First-principles data

Sc8CO4N3 (R-3m) / r2SCAN / bare Drude plasma energy 5.28 eV / minimum Drude plasma frequency over polarization directions 4.95 eV / lowest plasmon excitation energy 2.12 eV / width of the transparency window above the plasmon 0.49 eV / −ε_1/ε_2 at 633 nm 1.1 / fraction of incident sunlight absorbed by an opaque specimen 42 %
Cu2TaF8 (P-3m1) / r²SCAN+U / bare Drude plasma energy 1.33 eV / minimum Drude plasma frequency over polarization directions 0.27 eV / lowest plasmon excitation energy 1.38 eV / interband absorption onset energy 6.60 eV / width of the transparency window above the plasmon 5.22 eV / fraction of incident sunlight absorbed by an opaque specimen 87 %
ScZrAu6 (Pmm2) / r2SCAN / bare Drude plasma energy 4.14 eV / minimum Drude plasma frequency over polarization directions 3.74 eV / lowest plasmon excitation energy 11.52 eV / fraction of incident sunlight absorbed by an opaque specimen 43 % / daylight transmission at 10 nm thickness 30 % / width of the hyperbolic frequency range 0.00 eV
La3Au3Si2 (Cmcm) / r2SCAN / bare Drude plasma energy 2.16 eV / minimum Drude plasma frequency over polarization directions 1.65 eV / lowest plasmon excitation energy 12.71 eV / fraction of incident sunlight absorbed by an opaque specimen 48 % / daylight transmission at 10 nm thickness 28 % / width of the hyperbolic frequency range 0.00 eV